DFT results

DFT (LDA) predicts that TiSnS4 (I-4) (+1.5% uniaxial strain along [001]) has a cell length a of 5.237 Å, a lattice constant c of 10.34 Å, a mass density of 3.453 g/cm^3, an avg. NN distance rNN of 2.273 Å, a minimum first-shell distance around S of 2.247 Å and a longest center-to-vertex distance in the S coordination polyhedron of 2.404 Å.

HSE06@PBE gives Zn3Te2S (Cmc21) a calculated E_gap of 2.41 eV.